ordered Hf₀.₇₅Zr₀.₂₅PtGe (P4̄3m) was studied in PBEsol, where its bulk elastic modulus equals 164 GPa. Within r2SCAN, zinc blende Si₀.₅Sn₀.₅ is found to have a bulk elastic modulus of 64 GPa. Al₆PN₅ (Cm) was studied in SevenNet-l3i5 (machine-learned potential), where its bulk elastic modulus equals 166 GPa. Within PBE, ordered GaAs₀.₇₅P₀.₂₅ (P4̄3m) is found to have a bulk elastic modulus of 65 GPa. Within PET-MAD-S 1.6 (machine-learned potential), TeMoO₆ (P4/mmm) is found to have a bulk elastic modulus of 211 GPa. SnGe₂O₆ (C2) was studied in rigid-ion Morse (force field), where its bulk elastic modulus equals 9 GPa. Within PET-MAD-S 1.6+D3(BJ) (machine-learned potential), Al3In5Ga2As10 (Pm) is found to have a bulk elastic modulus of 63 GPa. Fe₂PtPd (P4/mmm) was studied in PET-OMat-S (machine-learned potential), where its bulk elastic modulus equals 162 GPa. Within PBEsol, ordered Al₀.₂₅In₀.₇₅ (Pm3̄m) is found to have a bulk elastic modulus of 49 GPa. Within PET-OMAD-S (machine-learned potential), In3Ga2P5 (I-4m2) is found to have a bulk elastic modulus of 70 GPa. Within PBEsol, BeHg₃Zn₂S₆ (Cm) is found to have a bulk elastic modulus of 68 GPa. CsRbZrCl6 (F-43m) was studied in PET-OMat-S (machine-learned potential), where its bulk elastic modulus equals 11 GPa. Zr₂TiSnN₄Cl₄ (Fmm2) was studied in PET-MAD-S 1.6+D3(BJ) (machine-learned potential), where its bulk elastic modulus equals 47 GPa. Within LDA, Na₃In (Fm3̄m) is found to have a bulk elastic modulus of 17 GPa. Within SevenNet-0 (machine-learned potential), ZrNiSi₂ (Pmn2₁) is found to have a bulk elastic modulus of 148 GPa. Within GFN1-xTB (tight binding), Si4SnGe3 (P-43m) is found to have a bulk elastic modulus of 77 GPa. Within SevenNet-l3i5 (machine-learned potential), AuCu₃Sn₄ (P3̄m1) is found to have a bulk elastic modulus of 74 GPa. Within PET-OMat-S (machine-learned potential), Si₄Ge₃C (P4̄3m) is found to have a bulk elastic modulus of 91 GPa. In8AlGaAs10 (Pm) was studied in PET-MAD-S 1.6 (machine-learned potential), where its bulk elastic modulus equals 57 GPa. FeCo₂Ni₅ (Pm) was studied in EAM (force field), where its bulk elastic modulus equals 171 GPa. Within EAM (force field), FeNi2 (I4/mmm) is found to have a bulk elastic modulus of 153 GPa. Within rev-vdW-DF2, TaSnS₂Se₂ (Pm) is found to have a bulk elastic modulus of 31 GPa. L12 CuPd₃ was studied in MEAM (force field), where its bulk elastic modulus equals 185 GPa. InGaS2 (P63mc) was studied in PET-MAD-S 1.6+D3(BJ) (machine-learned potential), where its bulk elastic modulus equals 35 GPa. Pb₆S₅Se (C2/m) was studied in PBEsol, where its bulk elastic modulus equals 59 GPa. Within GFN1-xTB (tight binding), ordered AlAs₀.₈₇₅Sb₀.₁₂₅ (C2) is found to have a bulk elastic modulus of 68 GPa. Within SevenNet-0 (machine-learned potential), ordered Ge₁.₅Si₁.₅N₄ (R3̄m) is found to have a bulk elastic modulus of 267 GPa. Experimentally, As (R-3m) has a bulk modulus of 63.1 GPa (298 K). Within PBEsol, arsenic (Pm3̄m) is found to have a bulk elastic modulus of 89 GPa. SnGe₂N₄ (P2₁/m) was studied in SevenNet-l3i5 (machine-learned potential), where its bulk elastic modulus equals 146 GPa. Within PET-OMAD-S (machine-learned potential), ordered In₀.₂Ga₀.₄Al₀.₄As (R3m) is found to have a bulk elastic modulus of 62 GPa. Within PBEsol, ordered Cd₀.₂₅Mg₀.₅Zn₀.₂₅O (Pm) is found to have a bulk elastic modulus of 121 GPa. Within MACE-MPA-0 (machine-learned potential), GaScAlBN4 (Aem2) is found to have a bulk elastic modulus of 184 GPa.